Computed values

Formula, Symmetry, System, Functional, WF [eV]
Ni2SeTe2(001) surface, P-1, 14.9 Å thick, LDA, 4.80